Compound, Symmetry, Method, Volume per atom [A^3/atom]
tetragonal Li₄Be₂SnGe, P4̄m2, DFT (r2SCAN), 13.5